Computed values

Rb5NaO2Te in P4/mmm, #123, neutral Te_Na center, 36-atom cell by HSE06 (remark: doubtful) → computed largest energy gap near the Fermi level 1.063 eV
SrMgCu2Zn2 in P-3m1, #164 by PBEsol → bulk modulus B0 58 GPa
PtIn2, (101) film, about 11 Å thick, with Cd for the outermost In by rev-vdW-DF2 → work function Φ 4.49 eV
CuHgInTe3 in Cm, neutral Cu interstitial, 36-atom cell by r2SCAN → maximum host-atom displacement Δr_max 0.233 angstrom
Pt2Ni5(100) in C2/m, #12, 4.0 Å film by HSE06 → work function Φ 4.72 eV
In3GaTeSe3 in Pmn21, #31, neutral Se_Ga center, 32-atom cell by r2SCAN+D3(BJ) → computed largest energy gap near the Fermi level 0.578 eV, computed gap between the highest occupied and lowest unoccupied levels 0.578 eV
ZrFe6P4 in P-6m2, #187, neutral Va_Fe center (4-fold site), 33-atom cell, from the pure elements by PBEsol → E_form 1.50 eV
HfNiAuAl in P-3m1, #164, Zr_Hf center, 1 in 8 by r2SCAN+SOC → ΔE_sub -0.11 eV
LiBiF4(101) in I41/a, #88, 9.6 Å film by SCAN+rVV10 (remark: doubtful: it includes the strain energy of another functional's geometry) → surface energy per unit area 0.74 J/m^2
Cd3ZnSTe3 in R3m, #160 by LDA → computed energy band gap 0.20 eV
La2CoAlO6 in R-3, #148 by WC → hole effective mass mh* harmonically averaged over directions 3.185 m0
Mg2Au in Pnma, neutral Mg interstitial, 24-atom cell, Mg-rich by r2SCAN (remark: doubtful: the cell, or its vacuum, may be too small for this result) → E_form 1.57 eV
La3W2N6(101) in I4/mmm, #139, 3.9 Å film by rev-vdW-DF2 → work function Φ 2.64 eV
La5ScZn4, (110) film, about 8 Å thick, with Hg for the outermost Zn by HSE06 → average DOS within approximately ±0.2 eV of the Fermi level 0.737 states/eV per atom
Zr3RhPd2Al3(10-10) in P-62m, #189, 12.4 Å film by PBEsol → surface energy per unit area 2.10 J/m^2
Zr2TaRh in P4/mmm by PET-OMAD-S (machine-learned potential) → lowest zone-center optical phonon frequency (negative if imaginary) 110.9 cm⁻¹
Ti2Ta5 in I4/mmm, #139 by r2SCAN → average DOS within approximately ±0.2 eV of the Fermi level 1.583 states/eV per atom
LiNbO3-type LiReO3(11-20), 10.1 Å film by HSE12 → average DOS within approximately ±0.2 eV of the Fermi level 0.200 states/eV per atom
LaRhSn2 in Cmcm, (001) surface, 4.6 Å film by HSE06 → average DOS within approximately ±0.2 eV of the Fermi level 0.650 states/eV per atom
CaPtAl4 in Cmcm, #63 by PBEsol (remark: without LO-TO splitting) → highest Γ-point phonon frequency 391 cm⁻¹
RuNiAl12 in Amm2, #38, neutral Ni_i center, 28-atom cell, from the pure elements by LAK (remark: doubtful: it includes the strain energy of another functional's geometry) → E_form -0.55 eV
Ti4Rh3Co in P4/mmm, #123, Zr_Ti center (13-fold site), 1 in 16 by r2SCAN (remark: doubtful) → total spin moment per cell 4.568 μB
Cr2AlC in R3m, (11-20) surface, 7.0 Å film by HISS (remark: doubtful: it includes the strain energy of another functional's geometry) → surface energy per unit area 0.26 J/m^2
AgAs2 in P21/c by PBEsol → computed energy band gap 0.32 eV